NbPd2Zn (space group P4/mmm) by r2SCAN → unscreened plasma frequency 5.56 eV, rms electron group velocity at E$_{F}$ 6.15 ×10⁵ m/s, figure of merit ρ$_{0λ}$ 10.7 ×10⁻¹⁶ Ω m², minimum plasma frequency 5.46 eV, largest intraband plasma frequency 5.60 eV, ρ × λ (best axis) 10.1 ×10⁻¹⁶ Ω m²
orthorhombic SnNiTe (space group Pmn2$_{1}$, no. 31) by r2SCAN → bulk modulus B 86 GPa